Calculated properties

β-Si₃N₄(0001) surface with 6.0 NH₂/nm² and 6.0 NH/nm², reaction N-H* + LaCp3 → N-La(C5H5)2* + CpH (first ligand exchange), 1.50 nm² surface cell | r²SCAN+rVV10 (remark: this method missed its lab check on barriers) | forward barrier from the adsorbed state: 1.59 eV | ΔE‡ relative to separated reactants: 0.37 eV | reverse activation barrier E_a,r with respect to the adsorbed products: 0.20 eV | overall energy barrier including desorption (largest rise from any state to a subsequent one): 1.92 eV
gas-phase reaction of the iridium amidinate complex Ir(Me-amd)(CO)₂ with atomic chlorine to form Ir(CH₃NC(CH₃)NCH₂)(CO)₂ and HCl, Me-amd: N,N'-dimethylacetamidinate | transition-state theory with Eckart tunneling on ωB97M-V//ωB97X-D3(BJ) (remark: not checked against measurements; in ωB97M-V at 300 °C it's limited by collisions, so only an upper bound; overstated, as the saddle lies below the reactants; the pair may be trapped as a complex) | log₁₀ of the second-order rate constant (cm³ molecule⁻¹ s⁻¹) in the infinite-pressure limit at 100 °C: -9.4 | log₁₀ of the second-order rate constant (cm³ molecule⁻¹ s⁻¹) in the infinite-pressure limit at 200 °C: -9.4 | log₁₀ of the second-order rate constant (cm³ molecule⁻¹ s⁻¹) in the infinite-pressure limit at 300 °C: -9.5 | log₁₀ of the second-order rate constant (cm³ molecule⁻¹ s⁻¹) in the infinite-pressure limit at 400 °C: -9.7
gas-phase dissociative electron attachment e⁻ + CoCp(CO)(CNMe) → CoCp(CO) + CNMe⁻ (as loosely held pieces), CNMe: methyl isocyanide | ωB97M-V//ωB97X-D3(BJ) (remark: not checked against measurements; the double hybrid and the other functionals disagree) | 0 K thermochemical threshold energy: 1.38 eV
intermediate in the aqueous oxidation of the Si-Si bond of SiF3-SiH2BH3⁻ (a cluster model of boron-doped silicon) by peracetic acid, 3 further explicit waters, etchant at 1 mol/L, multistep oxidation; at this point: adduct | ωB97M-V/SMD//B3LYP-D4 | Wiberg index of the scissile Si–Si bond to the leaving group: 0.88 | IAO charge on the central Si atom: 1.61 e | leaving Si atom charge (IAO): 0.24 e | WBI of the newly formed Si–O bond: 0.48
gaseous Mg(EtCp)F, name: (ethylcyclopentadienyl)fluoromagnesium | binary-encounter-Bethe (BEB) theory on G0W0 levels//ωB97X-D3(BJ) (remark: not checked against measurements) | incident electron energy at maximum ionization cross section: 74 eV
amorphous Ga-Zn-O with Ga:Zn = 1:5, Zn atom (bonded to 4 O; 3.43 Å from the defect) at an O vacancy (charge 0; the missing O was bonded to 1 Ga and 2 Zn; nearest metals Zn at 1.6 Å, Zn at 1.6 Å, Ga at 1.6 Å, Zn at 3.2 Å and Zn at 3.4 Å) | HSE06 on r²SCAN geometries (remark: such values missed their lab check; a learned potential made the glass) | ⁶⁷Zn quadrupolar coupling constant C_Q: 22.1 MHz
gaseous Mg(OiPr)2, name: diisopropoxomagnesium | binary-encounter-Bethe (BEB) theory on Hartree-Fock orbitals with an ωB97M-V threshold (remark: this method missed its lab check) | maximum total electron-impact ionization cross section: 21.9 Å²
TaN [#187], vacancy-mediated migration of zinc, N-site substitutional–vacancy pair, vacancy also on the N site | optB86b-vdW on r²SCAN geometries (remark: not checked against measurements; activation energies built on it missed their lab check) | migration barrier within the (001) plane: 3.34 eV | upper limit on the migration energy for diffusion in all three dimensions: 5.60 eV | maximum saddle-point energy of the dopant-moving jumps, with the lowest dopant–vacancy pair as zero: 1.12 eV